clean Ni(110), recoil ejection of Ni from the surface, E<sub>recoil</sub> = 5.728 eV, directed along the outward normal, on the topmost Ni (7 Ni–Ni bonds to the slab), A<sub>cell</sub> = 0.68 nm², T = 0 K, single run; r2SCAN molecular dynamics; magnetic moment within the Ni's atomic spheres (at 143.95 fs): 1.63 μB